Simulation summary

| Compound | Theory | Remark | Adsorption energy from the free atom (negative if bound) [eV] |
|---|---|---|---|
| single copper adatom on Ru(0001) whose surface layer is a quarter Ge | RPBE | the same calculation in r2SCAN+rVV10 missed its lab check on metal adatoms; the added element's arrangement is assumed | -2.529 |
| single molybdenum adatom on W(110) whose surface layer is a quarter Ni | PBEsol | the same calculation in r2SCAN+rVV10 missed its lab check on metal adatoms; the added element's arrangement is assumed | -6.418 |
| a single Mo adatom on Mo(211) | RPBE | the same calculation in r2SCAN+rVV10 missed its lab check on metal adatoms | -4.872 |
| a single Mo adatom on Cu(110) | PBEsol | the same calculation in r2SCAN+rVV10 missed its lab check on metal adatoms; the adatom is metastable, as it's lower once it enters or rearranges the surface; functionals disagree on its spin | -3.675 |
| isolated Zr adatom on the bare TiN(100) surface | rev-vdW-DF2 | the same calculation in r2SCAN+rVV10 missed its lab check on metal adatoms; the program warned about an electronic state | -3.974 |
| isolated Cu_ad on pseudomorphic Cu_2ML/Rh(111) | RPBE | the same calculation in r2SCAN+rVV10 missed its lab check on metal adatoms; the program warned about an electronic state; the added element's arrangement is assumed | -2.320 |
| a single Nb adatom on monolayer MoS2 | r2SCAN+rVV10 | this method missed its lab check on metal adatoms | -2.633 |
| a single Ru adatom on Co(0001) with Zn in a quarter of its top layer | RPBE | the same calculation in r2SCAN+rVV10 missed its lab check on metal adatoms; the added element's arrangement is assumed | -4.235 |
| one Cu atom adsorbed on two Pt monolayers grown pseudomorphically on Ir(111) | RPBE | the same calculation in r2SCAN+rVV10 missed its lab check on metal adatoms; the added element's arrangement is assumed | -2.647 |
| single copper adatom on Ta(110) whose surface layer is a quarter Sn | PBEsol | the same calculation in r2SCAN+rVV10 missed its lab check on metal adatoms; the added element's arrangement is assumed | -3.698 |